DFT results

At the Boltzmann equation in r2SCAN level, orthorhombic ZnIn2SnN4 (space group Pmn2_1) shows a fraction of the phonon thermal conductivity carried by interband tunneling at 300 K (r2SCAN BTE) of 0.0 %, an average κL (r2SCAN, 300 K) of 46.2 W/m-K, a κL,max/κL,min at 300 K (r2SCAN, BTE) of 1.12, a lowest directional κL at 300 K (r2SCAN, phonon BTE) of 43.38 W/m-K and a ⟨Γ/ω⟩ (phonon BTE, r2SCAN, 300 K) of 0.4 %.